DFT results

With r2SCAN, we obtain for Sn replacing Al (next to 1 Al, 10 Fe and 3 Ga) in Fe-Ga-Al compound Fe7GaAl4 (P-3m1) (1/12 substitution) a density of electronic states g(E) within roughly 0.4 eV on either side of the Fermi level of 0.516 states/eV per atom, a spin polarisation near the Fermi level of -43.62 %, a M_tot per cell of 50.63 μ_B and a maximum local spin moment of 2.693 μ_B. With HISS, we obtain for Cd6S5Se (C222) an effective mass of electrons of 0.18 m_0. With r2SCAN+D3(BJ), we obtain for Hf4TeSe3H4I4 (R3m) an E_f of -1.11 eV atom⁻¹. Calculations on Na replacing Mg in magnesium silver aluminum sulfide (Mg2AgAlS4) (I-42m) (1/10 substitution) with DD-RSH-CAM yield a theoretical largest gap near EF of 3.519 eV, a theoretical ε(lowest unoccupied) − ε(highest occupied) of 0.457 eV, a M_tot per cell of 1 μ_B and a maximum local spin moment of 0.080 μ_B. Calculations on the (110) surface of Ti3Mo (Imma) (9.0 Å film) with r2SCAN yield a density of electronic states g(E) within roughly 0.2 eV on either side of the Fermi level of 1.369 states/eV per atom. With r2SCAN+D3(BJ)-ATM, we obtain for a neutral vacancy on the Al sublattice in Ti5Al2C2N (R-3m) (40 atoms per supercell, pure elements as reference) an energy of formation of 3.31 eV. Calculations on a neutral Te-on-Hf antisite defect (11-fold site) in hafnium platinum telluride (Hf6PtTe2) (P31m) (27 atoms per supercell, pure elements as reference) with SCAN (remark: doubtful: it includes the strain energy of another functional's geometry) yield an energy of formation of 1.15 eV. Calculations on the Pt-Co-Cu compound Pt2Co3Cu3 (C222) with PBEsol yield a net spin moment of 0.72 μB per atom. With PBEsol, we obtain for the (11-20) surface plane of Ti-Pd-Al compound TiPd4Al3 (R-3m) (t_film = 4.3 Å) a density of electronic states g(E) within roughly 0.2 eV on either side of the Fermi level of 0.737 states/eV per atom. Calculations on the (100) surface plane of Ru-Rh-Co compound RuRhCo (I4mm) (t_film = 9.2 Å) with HSE06 yield a theoretical energy band gap of 0.00 eV. Calculations on the Nb-Co-Ru-Al compound Nb4Co3RuAl2 (C2) with r2SCAN yield a theoretical energy band gap of 0.00 eV. Calculations on the (010) surface plane of manganese titanium sulfide (Mn2TiS4) (C2/m) (t_film = 8.2 Å) with HSE06 (remark: doubtful: the result may owe much to the strain of another method's geometry) yield a maximum local spin moment of 4.112 μ_B.